{"formula": "Cu₃SbSe₄", "sg": "P4̄3m, No. 215", "case": "substitutional bismuth on the selenium site, 1 out of 16", "xc": "r2SCAN", "N(E) within ~0.4 eV of EF [states/eV per atom]": 0.417}